Calculated properties

r²SCAN run on B2Ge2O5 in P1 finished: rms displacement at 298 K (Ge, a) = 0.095 Å, rms displacement at 298 K (Ge, b) = 0.096 Å, rms displacement at 298 K (Ge, c) = 0.085 Å, rms displacement at 298 K (B, a) = 0.087 Å, rms displacement at 298 K (B, b) = 0.090 Å, rms displacement at 298 K (B, c) = 0.075 Å
r²SCAN with HSE06 band edges run on T-NbO4Y (remark: only lower bounds) finished: n type limit below conduction band = 0.60 eV
r²SCAN run on Cu2Pd3Pt in Cmmm finished: field gradient Vzz (Pt) = -4.15 ×10²¹ V/m², field gradient's asymmetry (Pt) = 0.74
r²SCAN+rVV10 run on P-43m Cu3NbS4(110) on P42/mnm MgF2(100) finished: work of separation = 0.32 J/m²
r²SCAN+rVV10 run on P-62m Pd2Ge(10-10) on R32 Ni3S2(01-12) finished: shortest distance across = 2.30 Å
r²SCAN+rVV10 with HSE06 band edges run on DyNiSb(110)/BaAu2P4(001) heterojunction (remark: 4f levels left out) finished: valence offset (film less substrate) = -0.03 eV, conduction offset (film less substrate) = -0.36 eV
r²SCAN run on AuCaSi3Y in Fmmm, 197Au Mössbauer spectrum finished: quadrupole splitting (Au) = 2.73 mm/s, field gradient Vzz (Au) = 25.8 ×10²¹ V/m², field gradient's asymmetry (Au) = 0.02
r²SCAN+SOC run on AsSe3Te in P21/m, hole carriers (remark: The undoped crystal's own electrons and holes change the coefficient by 10 μV/K or more up to 10²¹ per cm³ at 300 K, up to 10²¹ at 600 K and up to 10²¹ at 900 K, and the second set's often at heavier doping and lower temperature too. Those values hang on the overlap, and on giving electrons and holes the same relaxation time. r2SCAN can close a real gap. HSE06 gives these bands no gap) finished: Seebeck coefficient at 300 K (doping 1e+18 per cm³) = 2 μV/K, Seebeck coefficient at 300 K (doping 1e+19 per cm³) = 2 μV/K
r²SCAN run on AgAuSn4 in I-4m2, 197Au Mössbauer spectrum finished: quadrupole splitting (Au) = -0.78 mm/s, field gradient Vzz (Au) = -7.37 ×10²¹ V/m², field gradient's asymmetry (Au) = 0.00
r²SCAN+rVV10 run on P63/mmc CuS(0001) on Fd-3m MgCu2(111) finished: work of separation = 1.83 J/m², shortest distance across = 2.36 Å, contact potential = 1.52 eV
r²SCAN+SOC run on CuLaSi in P63/mmc (remark: The undoped crystal's own electrons and holes change the coefficient by 10 μV/K or more up to 10²¹ per cm³ at 300 K, up to 10²¹ at 600 K and up to 10²¹ at 900 K, and the second set's often at heavier doping and lower temperature too. Those values, of which some even have their sign reversed, hang on the overlap, and on giving electrons and holes the same relaxation time. r2SCAN can close a real gap. HSE06 gives these bands no gap) finished: undoped Seebeck coefficient (300 K) = -9 μV/K, undoped Seebeck coefficient (600 K) = -15 μV/K, undoped Seebeck coefficient (900 K) = -16 μV/K
r²SCAN run on LiHSeO3 in P212121, at 300 K finished: lattice thermal conductivity (a) = 1.6 W/(m K), lattice thermal conductivity (b) = 2.2 W/(m K), lattice thermal conductivity (c) = 1.5 W/(m K)
r²SCAN+rVV10 shifted to the HSE06 gap run on As3K4 in Cmcm finished: direct absorption at 589 nm = 6.3 per μm
r²SCAN+SOC run on TiNi2Rh in P4/mmm finished: magnetic anisotropy constant = -0.18 MJ/m³, magnetic anisotropy energy = -0.027 meV per magnetic atom
r²SCAN+rVV10 run on Au(001) on YAlO3(010) (orthorhombic perovskite structure) (remark: this method failed a lab check: a work of adhesion's change between two substrates) finished: work of separation = 0.54 J/m², work of adhesion (at most twice the metal's surface energy) = 0.54 J/m², contact angle = 128 degrees
r²SCAN run on Ge2Pt3Sr in P6/mmm finished: field gradient Vzz (Pt) = -4.19 ×10²¹ V/m², field gradient's asymmetry (Pt) = 0.60
r²SCAN+U run on Co2NiO4Si in Cm finished: rms displacement along one axis at 298 K (Ni) = 0.091 Å, rms displacement along one axis at 298 K (Co) = 0.089 Å, rms displacement along one axis at 298 K (Si) = 0.074 Å, rms displacement along one axis at 298 K (O) = 0.088 Å
r²SCAN run on Na2PdIrF8 in P-1 finished: field gradient Vzz (Ir) = -25.9 ×10²¹ V/m², field gradient's asymmetry (Ir) = 0.12
r²SCAN run on AuBaGaPt3 in P-6m2 finished: field gradient Vzz (Au) = -28.5 ×10²¹ V/m², field gradient's asymmetry (Au) = 0.00, quadrupole coupling size (Au) = 377 MHz, highest NQR line (Au) = 189 MHz
r²SCAN with HSE06 band edges run on Ba3Bi2O16P4 in C2/c, La dopant on a Ba site, Wyck. 4e, frac. coords 0 0.05 0.25, defect's lowest-energy growth limit finished: formation energy with Fermi level at valence band top (charge +1) = -2.78 eV, formation energy with Fermi level at valence band top (charge 0) = 1.09 eV, formation energy with Fermi level at valence band top (charge -1) = 5.56 eV
r²SCAN run on Ga2MnNi in P4/mmm finished: universal anisotropy index = 3.1
r²SCAN with HSE06 band edges run on wolframite-type ScNbO4 in P2/c, Nb on Sc's site finished: transition level above valence band (+2/+1) = 3.96 eV, transition level below conduction band (+2/+1) = 1.16 eV, transition level above valence band (+1/0) = 4.32 eV, transition level below conduction band (+1/0) = 0.81 eV, transition level above valence band (0/-1) = 4.71 eV, transition level below conduction band (0/-1) = 0.41 eV
r²SCAN with hybrid band edges run on amorphous Zr0.8Dy0.2O1.9/GaN insulator-semiconductor interface (remark: a learned potential made the glass; this method failed a lab check: barrier for electrons; 4f levels left out) finished: electron barrier = 1.168 eV
r²SCAN+rVV10 run on AuInS2 in Pnma finished: field gradient Vzz (Au) = -49.4 ×10²¹ V/m², field gradient's asymmetry (Au) = 0.14, quadrupole coupling size (Au) = 654 MHz, highest NQR line (Au) = 328 MHz
HSE run on CuTe2Y in P3m1, Y on the Cu site (remark: further charges may be stable) finished: transition level above valence band (+2/+1) = 0.60 eV, transition level below conduction band (+2/+1) = 0.53 eV
r²SCAN run on In2IrMgO6 in R3 finished: quadrupole coupling size (Ir) = 617 MHz, highest NQR line (Ir) = 311 MHz
r²SCAN run on AuCuNi2Zn4 in R-3m, 197Au Mössbauer spectrum finished: quadrupole splitting (Au) = -0.06 mm/s, field gradient Vzz (Au) = -0.56 ×10²¹ V/m², field gradient's asymmetry (Au) = 0.00
DD-RSH-CAM run on LaOSbZn in P4/nmm, Zr dopant on a La site finished: transition level above valence band (+1/0) = 0.68 eV, transition level below conduction band (+1/0) = 0.11 eV
r²SCAN+rVV10 run on Cl8HgK2Re in P2/m finished: quadrupole coupling size (Hg) = 471 MHz, highest NQR line (Hg) = 240 MHz, field gradient's asymmetry (Re) = 0.14
r²SCAN run on IrLa4Si3 in Pmm2, 193Ir Mössbauer spectrum finished: quadrupole splitting (Ir) = 3.19 mm/s, field gradient Vzz (Ir) = 20.7 ×10²¹ V/m², field gradient's asymmetry (Ir) = 0.04
r²SCAN+U run on Sr2Mn2SnO8 in C2/m finished: rms displacement along one axis at 0 K (Sr) = 0.038 Å, rms displacement along one axis at 0 K (Mn) = 0.036 Å, rms displacement along one axis at 0 K (Sn) = 0.031 Å, rms displacement along one axis at 0 K (O) = 0.054 Å
r²SCAN+SOC run on AlCr3Ni12 in P4/mmm finished: magnetic anisotropy constant = 0.093 MJ/m³, magnetic anisotropy energy = 0.034 meV per magnetic atom, magnetic anisotropy field = 0.62 T, magnetic hardness parameter = 0.91, bound on the energy product = 28 kJ/m³